formula & space group & experiment & functional & result \\
\hline
MnN2Cl2 & C2/m & - & r2SCAN+rVV10 & conduction-band effective mass along a 2.4 m₀; electron effective mass along b 35 m₀ \\
InGeS$_{3}$ & P$\bar{3}$1m, trigonal & - & r2SCAN+rVV10 & in-plane (ab) electron effective mass 0.19 m₀; electron effective mass along c 0.27 m₀ \\
open-framework elemental silicon (Si24) & Cmcm, orthorhombic & Si (phase not stated): electron mass 0.19 m_e (smallest effective mass) & DFT-r2SCAN & conduction-band effective mass along a 0.13 m₀; electron effective mass along b 0.76 m₀; electron effective mass along c 2.5 m₀ \\
SrLa2Se4 & I-42d & - & r2SCAN+rVV10 & in-plane (ab) electron effective mass 0.92 m₀; electron effective mass along c 0.58 m₀ \\
Na$_{2}$PtS$_{3}$ & C2/m, monoclinic & - & DFT-r2SCAN & m$_{e}$* at 9° from [101] 0.56 m₀; electron effective mass along b 1.2 m₀; m$_{e}$* at 13° from [10$\bar{1}$] 2.3 m₀ \\
Ac$_{3}$FeGa$_{2}$O$_{9}$ & P$\bar{3}$m1, trigonal & - & r2SCAN+U & in-plane (ab) electron effective mass 4.0 m₀; electron effective mass along c 20 m₀ \\
LiAl(PO4)F & P-1 & - & DFT-r2SCAN & m$_{e}$* (17° from a*) 0.55 m₀; conduction-band effective mass normal to that direction 0.52 m₀ \\
K$_{4}$LaTb$_{3}$Se$_{8}$ & R$\bar{3}$m, rhombohedral & - & r2SCAN+rVV10 & in-plane (ab) electron effective mass 0.54 m₀; electron effective mass along c 0.79 m₀ \\
KHgPdF$_{6}$ & C2, monoclinic & - & DFT-r2SCAN & m$_{e}$* at 8° from [101] 14 m₀; electron effective mass along b 26 m₀ \\
CaLaON & Pbcm & - & DFT-r2SCAN & electron effective mass along c 0.39 m₀; electron effective mass along b 0.83 m₀; conduction-band effective mass along a 1.4 m₀ \\
CsGdCdTe$_{3}$ & Cmcm, orthorhombic & - & r2SCAN+rVV10 & electron effective mass along c 23 m₀; conduction-band effective mass along a 40 m₀ \\
NiInTeO$_{6}$ & P4$_{2}$nm, tetragonal & - & r2SCAN+U & in-plane (ab) electron effective mass 9.0 m₀; electron effective mass along c 1.3 m₀ \\
CaSn$_{3}$(P$_{2}$O$_{7}$)$_{2}$ & P2$_{1}$/c, monoclinic & - & DFT-r2SCAN & m$_{e}$* (5° from a*) 1.5 m₀; electron effective mass along b 3.3 m₀; electron effective mass m$_{e}$* at 5° from c 6.0 m₀ \\
K$_{3}$SbSeS$_{3}$ & R3c, rhombohedral & - & r2SCAN+rVV10 & in-plane (ab) electron effective mass 1.1 m₀; electron effective mass along c 1.1 m₀ \\
Ba$_{2}$PdO$_{3}$ & Immm, orthorhombic & - & DFT-r2SCAN & electron effective mass along b 0.17 m₀; electron effective mass along c 2.0 m₀; conduction-band effective mass along a 6.5 m₀ \\
KMnOsO$_{6}$ & P312, trigonal & - & DFT-r2SCAN & in-plane (ab) electron effective mass 5.7 m₀ \\
CsRb2CdF5 & Immm & - & DFT-r2SCAN & electron effective mass along c 0.49 m₀; conduction-band effective mass along a 0.50 m₀; electron effective mass along b 0.53 m₀ \\
CsTl(BH4)2 & R-3m & - & DFT-r2SCAN & in-plane (ab) electron effective mass 0.99 m₀; electron effective mass along c 1.9 m₀ \\
Mg$_{2}$TeSe & P3m1, trigonal & - & r2SCAN+rVV10 & in-plane (ab) electron effective mass 0.24 m₀; electron effective mass along c 0.22 m₀ \\
C$_{16}$H$_{15}$IN$_{2}$ & P$\bar{1}$, triclinic & - & r2SCAN+rVV10 & m$_{e}$* at 9° from b 1.8 m₀; electron effective mass at 5° from the a axis 6.7 m₀ \\
K$_{3}$NdAc$_{2}$Se$_{6}$ & C2/m, monoclinic & - & r2SCAN+rVV10 & electron effective mass along b 0.46 m₀; m$_{e}$* at 14° from the ab-plane normal 0.58 m₀; electron effective mass at 14° from the a axis 0.74 m₀ \\
Cs2RbI3 & P-3m1 & - & r2SCAN+rVV10 & in-plane (ab) electron effective mass 0.36 m₀; electron effective mass along c 0.35 m₀ \\
SrPb$_{3}$F$_{8}$ & I4/mmm, tetragonal & - & DFT-r2SCAN & in-plane (ab) electron effective mass 3.3 m₀; electron effective mass along c 0.85 m₀ \\
C$_{16}$H$_{10}$Fe$_{4}$O$_{12}$S$_{4}$ & P$\bar{1}$, triclinic & - & r2SCAN+rVV10 & m$_{e}$* (20° from a*) 13 m₀; m$_{e}$* at 12° from [01$\bar{1}$] 21 m₀ \\
Tl$_{3}$CdPu$_{2}$S$_{6}$ & C2/m, monoclinic & - & r2SCAN+rVV10 & electron effective mass along b 5.4 m₀ \\
Na$_{2}$UO$_{2}$(BO$_{3}$) & Cmcm, orthorhombic & - & r2SCAN+U & electron effective mass along c 3.9 m₀; electron effective mass along b 9.1 m₀ \\
SrMn$_{2}$(P$_{2}$O$_{7}$)$_{2}$ & P$\bar{1}$, triclinic & - & r2SCAN+U & m$_{e}$* at 42° from the ab-plane normal 0.94 m₀; electron effective mass at 16° from the a axis 8.9 m₀ \\
ZnMnGa$_{4}$Se$_{8}$ & C2, monoclinic & - & r2SCAN+rVV10 & electron effective mass m$_{e}$* at 3° from c 0.19 m₀; m$_{e}$* (3° from a*) 0.22 m₀; electron effective mass along b 0.25 m₀ \\
Ca$_{8}$P$_{5}$H & I$\bar{4}$, tetragonal & - & DFT-r2SCAN & in-plane (ab) electron effective mass 2.9 m₀; electron effective mass along c 2.0 m₀ \\
Bi$_{4}$MnSe$_{7}$ & Cm, monoclinic & - & r2SCAN+rVV10 & electron effective mass along b 0.13 m₀; conduction-band effective mass along a 0.20 m₀; m$_{e}$* (⊥ ab) 20 m₀ \\
Sr$_{5}$Nb$_{4}$O$_{15}$ & P$\bar{3}$c1, trigonal & - & DFT-r2SCAN & in-plane (ab) electron effective mass 1.2 m₀; electron effective mass along c 14 m₀ \\
BaGa$_{2}$Se$_{4}$ & I422, tetragonal & - & r2SCAN+rVV10 & in-plane (ab) electron effective mass 0.38 m₀; electron effective mass along c 0.34 m₀ \\